1. Sr2IrN (I-42d): r2SCAN+rVV10 magnitude of e²qQ/h at the Ir site 1137 MHz, highest NQR transition frequency for Ir 569 MHz
2. rhombohedral BaAu3Si (R3m, No. 160): r2SCAN meta-GGA principal EFG component V_zz at the Au site -35.6 ×10²¹ V/m², EFG asymmetry parameter η at the Au site 0.35
3. hexagonal Zr3NiCuAuAl3 (P-6, No. 174), gold-197 Mössbauer spectra: r2SCAN meta-GGA quadrupole splitting (QS) at the Au site -1.14 mm/s, principal EFG component V_zz at the Au site -10.7 ×10²¹ V/m², EFG asymmetry parameter η at the Au site 0.00
4. PtS-type platinum monoxide: HSE06 + SOC carrier concentration n = p in the undoped material at 600 K 9.2e+15 cm^-3, carrier concentration n = p in the undoped material at 900 K 4.5e+17 cm^-3
5. Np2BrF6 (C2/m): r2SCAN shifted to the HSE06 gap n(0) 3.73
6. Mn2TiGa (P4/mmm): r2SCAN + SOC Mn orbital magnetic moment (spin quantization axis along c) 0.012 Bohr magnetons, Ti orbital magnetic moment (spin quantization axis along c) -0.014 Bohr magnetons, local orbital moment on Mn for spin quantisation along the a axis 0.014 Bohr magnetons, local orbital moment on Ti for spin quantisation along the a axis -0.015 Bohr magnetons
7. trigonal BaAg2MgV2O8 (P-3, No. 147), Mo on the vanadium site (Mo_V), Δμ from equilibrium with the host's decomposition products: r2SCAN with HSE06 band edges E_form (E_F at midgap) 1.12 eV
8. La2O3 (P-3m1), B migration by the interstitial mechanism, hexagonal, charge +3: HSE06 hybrid DFT migration barrier within the (0 0 1) plane 1.17 eV